DFT results

Ti3Bi intermetallic (C2), neutral Ti interstitial, 32-atom supercell / HISS / N(E) within ~0.4 eV of E_F 0.562 states/eV per atom
manganese iron germanide (Mn6Fe5Ge) (Cmmm) / r²SCAN (remark: doubtful: it includes the strain energy of another functional's geometry) / formation energy per atom 0.19 eV per atom
MgPd5Bi (P4/mmm), neutral Mg interstitial, 28-atom cell, from the pure elements / PET-OMAD-S (machine-learned potential) / E_f -1.60 eV
SrPb3Zr4Se12 (Pm) / r²SCAN / mean atomic volume 27.4 Å³/atom
CoPt2Pd intermetallic (R-3m), (11-20) surface plane, 8.1-Å-thick slab / WC / workfunction 4.83 eV
Zn3N2 (Ia-3), Cu substituting for Zn, 1 in 24 / r²SCAN / energy of substitution 1.68 eV
sodium gallium germanide (Na5GaGe2) (P2_1/m), (100) surface plane, 11.1-Å-thick slab / r2SCAN+SOC (remark: doubtful: the gap is so narrow that the bands may be crossed or inverted) / theoretical electronic band gap 0.10 eV
ZrTiPt2Si2 (Pmc21), (010) surface, 22.3 Å film / rev-vdW-DF2 / workfunction 4.12 eV